Compound & Functional & Remark & −log₁₀ K$_a$ (T = 25 °C) \\
\hline
[TiCl(H$_2$O)$_5$]²⁺(aq) ⇌ [TiCl(OH)(H$_2$O)$_4$]⁺(aq) + H⁺(aq) & r2SCAN-D4/SMD//B3LYP-D4 with 12 explicit outer waters & the same calculation in ωB97M-V/SMD missed its lab check; the method's mean absolute error on like measurements is 2.6 log units & -1.8 \\